First-principles data

| crystal | symmetry | case | functional | result |
|---|---|---|---|---|
| monoclinic Na₂PaTaN₄ | P2/m | - | DFT (r2SCAN) | atomic volume 13.7 Å³/atom |
| trigonal PaNpVO₆ | P-31c | - | r2SCAN+U | shortest V–O distance 2.03 Å; shortest Pa–O distance 2.18 Å; shortest Np–O distance 2.28 Å |
| Mn2Pt6B | Fm-3m | - | DFT (r2SCAN) | reflectance (λ = 450 nm) 56 %; reflectance (λ = 550 nm) 62 %; reflectance (λ = 633 nm) 63 %; reflectance (λ = 650 nm) 63 % |
| YNi5P3 | Cmcm | - | DFT (r2SCAN) | atomic volume 12.9 Å³/atom |
| tetragonal Y₄GeTe₃ | I4/mmm | - | r2SCAN+rVV10 | atomic volume 28.2 Å³/atom |
| monoclinic KAu₃Si₂ | C2/m | - | DFT (r2SCAN) | V_zz at the K nucleus -0.54 ×10²¹ V/m²; potassium electric field gradient (EFG) asymmetry parameter 0.18; magnitude of the K quadrupole coupling constant 0.793 MHz; highest K NQR frequency 0.399 MHz; V_zz at the Si nucleus 3.69 ×10²¹ V/m²; silicon electric field gradient (EFG) asymmetry parameter 0.47 |
| orthorhombic Mg₃Ir₈B₆ | Fmmm | - | DFT (r2SCAN) | Re(ε) at 633 nm 3.2; Im(ε) at 633 nm 19 |
| tetragonal ScTi₂Co₂ | I4/mmm | - | DFT (r2SCAN) | first-neighbor distance r(Co–Co) 2.15 Å; shortest Ti–Co distance 2.42 Å; shortest Sc–Co distance 3.07 Å |
| monoclinic C₁₀H₈CdN₂O₂S₂ | P2₁/c | - | r2SCAN+rVV10 shifted to the HSE06 gap | photon energy at which the direct absorption coefficient reaches 1 μm⁻¹ 3.35 eV; computed absorption onset relative to the band gap 0.32 eV; photon energy at which the direct absorption coefficient reaches 10 μm⁻¹ 3.75 eV; direct absorption coefficient at 589 nm 0.00 per μm; maximum theoretical PV efficiency for a 0.5-micrometer-thick absorber (direct absorption only) 1.8 % |
| orthorhombic HfFeB₄ | Cmmm | - | DFT (r2SCAN) | magnitude of the Fe spin magnetic moment with spin-orbit coupling 1.06 μ_B |
| monoclinic Ca₃AuAl₃ | C2/m | - | DFT (r2SCAN) | heat of formation -0.44 eV per atom |
| monoclinic Ta₇Se₁₂ | C2/m | - | r2SCAN+rVV10 | ρλ product along the least favorable axis 130 ×10⁻¹⁶ Ω m²; spin polarization of the current 14 % |
| triclinic C₂₂H₃₈N₂O₆S₂ | P-1 | - | hybrid DFT (HSE06) | computed E_g^dir 4.10 eV; computed electronic band gap E_g with SOC included 4.04 eV |
| monoclinic Sr₆Au₂NS | P2₁/c | - | r2SCAN+rVV10 | atomic volume 30.0 Å³/atom |
| rhombohedral Sc₂MgRh₄In | R-3m | - | DFT (r2SCAN) | 3d-projected local density of states at the Fermi level per eV per scandium atom 0.32; 4d-projected local density of states at the Fermi level per eV per rhodium atom 0.25; 5s-projected local density of states at the Fermi level per eV per indium atom 0.065; 5p-projected local density of states at the Fermi level per eV per indium atom 0.37 |
| trigonal Hf₂Co₃CuAl₂ | P3m1 | - | DFT (r2SCAN) | hafnium 5d occupation number per atom 3.2; occupied Hf 5d band centre relative to E_F -2.36 eV; cobalt 3d occupation number per atom 7.8; occupied Co 3d band centre relative to E_F -2.04 eV; copper 3d occupation number per atom 9.6; occupied Cu 3d band centre relative to E_F -3.63 eV |
| triclinic V₃O₂F₆ | P-1 | - | r2SCAN+U | hole effective mass at 7° from [1−10] 4.6 m_0; hole effective mass at 7° from [110] 9.0 m_0; hole effective mass m_h* at 8° from the (001) normal 22 m_0 |
| NiCo2O6 | C2/m | - | r2SCAN+U+rVV10 | Pugh's ratio B/G 1.74; speed of longitudinal sound waves 5.35 km s⁻¹; v_t 3.05 km s⁻¹; average elastic wave velocity v_m 3.39 km s⁻¹; Debye temperature 471 K; minimum lattice contribution to the thermal conductivity 1.4 W m-1 K-1 |
| orthorhombic Ba₂ZnSb₂ | Ibam | - | r2SCAN+rVV10 | V_zz at the Ba nucleus 3.39 ×10²¹ V/m²; barium electric field gradient (EFG) asymmetry parameter 0.95; magnitude of the Ba quadrupole coupling constant 19.3 MHz; highest Ba NQR frequency 11.0 MHz; V_zz at the Zn nucleus 0.55 ×10²¹ V/m²; zinc electric field gradient (EFG) asymmetry parameter 0.23 |
| orthorhombic SrYMn₂O₆ | Pmn2₁ | - | r2SCAN+U | DOS at E_F 0.14 per eV per atom |
| orthorhombic La₂Ni₇P₄ | Pmn2₁ | - | DFT (r2SCAN) | shortest Ni–P distance 2.14 Å; shortest La–P distance 3.00 Å |
| Na2UF6 | Immm | - | r2SCAN+U | elastic stiffness constant C11 135 GPa; elastic stiffness constant C12 15.0 GPa; elastic stiffness constant C13 42.8 GPa; elastic stiffness constant C22 95.7 GPa; elastic stiffness constant C23 23.2 GPa; elastic stiffness constant C33 81.4 GPa |
| triclinic Ba₃Si₂B₆O₁₆ | P-1 | - | DFT (r2SCAN) | oxygen 2p occupation number per atom 5.1; occupied O 2p band centre relative to the VBM -3.05 eV |
| rhombohedral BaMg₂V₂O₈ | R-3 | - | DFT (r2SCAN) | rate of change of the band gap with pressure 5.6 meV/GPa; computed slope of E_g versus the natural logarithm of volume -0.36 eV; computed slope of the minimum direct gap vs. ln(V/V_0) -0.68 eV; bulk modulus −V(∂P/∂V) 64.3 GPa |
| tetragonal Ba₂HoO₃Cl | P4/nmm | - | DFT (r2SCAN) | atomic volume 20.3 Å³/atom |
| monoclinic CaPu₄O₁₂ | C2/m | - | DFT (r2SCAN) | b-axis hole effective mass 2.5 m_0; m_h* along a 18 m_0 |
| MgPu2Cl6 | C2/m | - | r2SCAN+rVV10 | electron effective mass along b 3.4 m_0; electron effective mass along an axis tilted 24 degrees from [101] 6.6 m_0; electron effective mass along an axis tilted 4 degrees from [10−1] 28 m_0 |
| NpPd2Si2 | I4/mmm | 237Np Mössbauer spectrum | DFT (r2SCAN) | Np Mössbauer shift δ (w.r.t. NpAl₂) 17 mm/s |
| hexagonal NaAs₄O₆At | P6/mmm | - | r2SCAN+rVV10 | ΔE(VB1–VB2) 1.40 eV |
| monoclinic KLiPdF₅ | C2/c | - | r2SCAN shifted to the HSE06 gap | index of refraction along b at a wavelength of 589 nm 1.58; n(589 nm) at 28° from the a axis 1.58; RI at 589 nm (52° from the c axis) 2.87 |
| orthorhombic Sr₄Cu₃Al | Pmm2 | - | DFT (r2SCAN) | Im ε_inter at ħω = 0.5 eV 60; Im ε_inter at ħω = 0.75 eV 36; Im ε_inter at ħω = 1 eV 22; Im ε_inter at ħω = 1.25 eV 20; Im ε_inter at ħω = 1.5 eV 13; Im ε_inter at ħω = 2 eV 9.4 |
| hexagonal Mn₄InGaC₂ | P-6m2 | - | DFT (r2SCAN) | highest spin moment in any atom-centred sphere 2.46 μ_B; mean spin-splitting energy over the uppermost 1 eV of the occupied bands 0.024 eV; average spin splitting within 1 eV above the conduction band minimum 0.023 eV; maximum current spin polarization 0.0 %; energy of the lowest competing magnetic order relative to the lowest altermagnetic order 12 meV per magnetic atom |